r2SCAN+rVV10 predicts that the (100) surface of La4Sb3 (I-43d) (ending in 2 La over 2 Sb) has a WF of 2.88 eV.